crystal  symmetry  system  functional  remark  result
gallium zinc oxide (amorphous, 2 Ga per 1 Zn)  -  O atom (bonded to 1 Ga and 2 Zn; 3.81 Å from the defect) at an O vacancy (charge 0; the missing O was bonded to 2 Ga and 2 Zn; nearest metals Ga at 1.6 Å, Ga at 1.8 Å, Zn at 2.5 Å, Zn at 2.6 Å and Zn at 2.8 Å)  DFT-r2SCAN  such values missed their lab check; a learned potential made the glass  NQCC C_Q for ¹⁷O 5.42 MHz; asymmetry parameter of the nuclear quadrupole interaction 0.31
bilayer of H-WSTe (S-W-Te from the bottom) sliding from AbA BaB to AbA CbC stacking  -  stacking written from the bottom layer up, anion sites capitalized  r²SCAN+rVV10  not checked against measurements; rough, as the gap is nearly or fully closed  shift in the vacuum electrostatic potential step, Δ(V_above − V_below) -35.9 mV; magnitude of ΔP_2D/2 on switching (out-of-plane dipole per unit area) 0.159 pC/m; areal interlayer binding energy with AbA BaB stacking order 23.09 meV Å⁻²; activation energy for sliding away from AbA BaB stacking 28.98 meV per unit cell; area-normalised barrier to interlayer sliding from AbA BaB stacking 2.982 meV Å⁻²; activation energy for interlayer sliding from AbA CbC stacking 3.27 meV per unit cell
SiO₂  P4₁2₁2  low cristobalite, (001)[010] shear, all other stress components relaxed  DFT-r2SCAN  past the peak, where the crystal may have given way  strain normal to the shear plane at 7% shear strain 5.4 %
amorphous ZrO₂ film on amorphous Al₂O₃  -  Zr atom (bonded to 6 O at 1.94 to 2.37 Å; 2.1 Å from the defect's centre; 0.4 Å into the amorphous ZrO2 from the interface) at an O vacancy (charge +2; 0.5 Å into the amorphous Al2O3 from the interface) in a stack  PBEsol ΔSCF on HSE06 geometries  atoms' shifts narrowly missed their lab check; one small model of the interface; includes a wider rearrangement of the stack; not converged with the cell's size  core-level shift (CLS) of Zr 3d from its mean binding energy inside the pristine (defect-free) amorphous ZrO₂ 0.72 eV; initial-state part of ΔEB(Zr 3d) w.r.t. the mean EB of interior sites in amorphous ZrO₂ with the defect absent 0.67 eV